First-principles data

Calculations on the Fe_i–Zn_Si complex in Si (elemental silicon) (charge 0, spin 2, about Cs symmetry, nucleus: Si with 4 Si at 2.34 to 2.36 Å, 4.81 Å from the atom with the most spin, mean of 2 alike) with HSE (remark: the isotropic part lacks core polarization) yield an A_iso(²⁹Si) of -6.38 MHz and an anisotropic HF interaction constant b for ²⁹Si (defined by A∥ = a + 2b) of -1.35 MHz.